B2GP-PLYP-D3(BJ)//ωB97X-D3(BJ) run on the gas-phase dissociative ionization e⁻ + EtOH → CH2OH + CH3⁺ + 2 e⁻, parent molecule: ethanol (remark: this method's mean absolute error is over its lab check's limit) finished: reaction threshold energy from thermochemistry at 0 K = 13.35 eV
CCSD(T)//ωB97X-D3(BJ) run on dissociative (e,2e) reaction of gas-phase CCl2BrI leading to neutral CCl2I and the Br⁺ ion finished: reaction threshold energy from thermochemistry at 0 K = 13.90 eV